| Compound | Symmetry | Case | Method | E(ε) − E(0) [meV atom⁻¹] | Shear component of the stress tensor [GPa] |
|---|---|---|---|---|---|
| orthorhombic Fe₇Co | No. 65 | sheared by +2.4% between the [010] and [001] axes | PET-OMat-S (machine-learned potential) | 1.154 | 1.362 |